Simulation summary

Ta2W3CN4 (space group P-6m2, no. 187) / DFT-PBEsol / elastic constant C33: 750.2 GPa / elastic constant C44: 131.6 GPa / Poisson's ratio (Hill average): 0.292 / longitudinal speed of sound in a polycrystal: 6.275 km/s / transverse speed of sound in a polycrystal: 3.404 km/s / elastic Debye temperature: 517.3 K
InAlO3 (space group Cm, no. 8), -2.25% strain along [001], no Poisson relaxation / DFT-PBE / electron effective mass: 0.27 m_e